Simulation summary

| Crystal | Space group | System | Functional | Maximum atomic displacement in the host lattice [Å] |
|---|---|---|---|---|
| LaIr$_6$Sn$_4$ | P-6m2 | Ar$_\text{i}$ (q = 0) defect, 33-atom cell | DFT-r2SCAN | 1.760 |